First-principles data

Q: What does r²SCAN give for GaIrO$_{6}$Sr$_{2}$ in C2/m?
A: The electronic density of states N(E$_{F}$) with SO coupling is 0.18 per eV per atom.

Q: What does r²SCAN give for Al$_{2}$HfPd$_{4}$Ti in P-6m2?
A: The electronic density of states N(E$_{F}$) with SO coupling is 0.66 per eV per atom.

Q: What does r²SCAN give for Sr2Pt2Sn in C2/c?
A: The electronic density of states N(E$_{F}$) with SO coupling is 0.50 per eV per atom.

Q: What does r²SCAN give for Al$_{3}$Au$_{4}$Ca in P4/mmm?
A: The electronic density of states N(E$_{F}$) with SO coupling is 0.35 per eV per atom.